DFT results

compound & space group & case & method & remark & result \\
\hline
silver interstitial in amorphous Al$_3$O$_3$N & - & defect charge +1, E$_F$ at mid-gap, mean over cells (lowest-energy site in each) & r2SCAN & not checked against measurements; a learned potential made the glass & E$_{sol}$ (ref. bulk Ag) 1.74 eV; E$_{sol}$ (ref. free Ag atom) -1.13 eV \\
Zr_i in a-SiN:H ([H] = 20 at.%) & - & defect charge +4, E$_F$ at mid-gap, mean over cells (lowest-energy site in each) & HSE06 on r²SCAN geometries & not checked against measurements; the glass is a bond-switching model & E$_{sol}$ (ref. free Zr atom) -2.14 eV \\
hexagonal Ta$_2$AlC & P6$_3$/mmc & Rh substituting for Al (Rh$_\text{Al}$) & optB86b-vdW on r²SCAN geometries & not checked against measurements & dissolution energy of Rh with elemental bulk Rh and Al as reference states 0.36 eV \\
hexagonal pentatitanium trisilicide & P6$_3$/mcm & Bi substituting for Ti (Bi$_\text{Ti}$), lowest of the nonequivalent sites, elemental-reference or zero-vacancy-energy bounds for the rich limits, equilibrium with other compounds disregarded & PBEsol on r²SCAN geometries & not checked against measurements & dissolution energy of Bi from bulk Bi (Ti-rich) 3.23 eV; dissolution energy of Bi from bulk Bi (Si-rich) 1.89 eV \\